cubic Laves phase SrAl2, V_Sr^0 defect, supercell of 24 atoms
functional: PBEsol
average outward relaxation of the first-neighbor shell around the defect: -0.027 Å
maximum host-atom displacement: 0.228 Å

Hf2ZrSeS5, neutral Hf-on-Zr antisite in a sheet, 36-atom cell
functional: HSE03
electron affinity (EA): 5.04 eV

CdI2-type HfS2, V_Hf^0 defect, Hf-rich chemical potentials, 27 atoms per supercell, biaxial ε_∥ = -3% in (0001)
functional: vdW-DF2
remark: doubtful: it includes the strain energy of another functional's geometry
ΔE_f: 6.63 eV

stumpflite (PtSb), (10-10) facet, 7.3 Å thick film
functional: WC
density of states within about 0.2 eV of the Fermi energy: 0.743 states/eV per atom

Hf2S2SeTe (space group No. 6)
functional: PBE+D3(BJ)
remark: doubtful
density of states within about 0.2 eV of the Fermi energy: 0.099 states/eV per atom

ZrTi3O8 (space group Cmmm), (100) surface, 9.9 Å film
functional: PBE0
computed E_g^dir: 3.733 eV

RbBSe3 (space group No. 14)
functional: PBE
remark: doubtful: it includes the strain energy of another functional's geometry
formation energy from the elements: -0.54 eV atom⁻¹

AlBAs2(11-20) (space group No. 160), 3.7 Å thick film
functional: PBE0@PBE
ionization potential (IP): 6.25 eV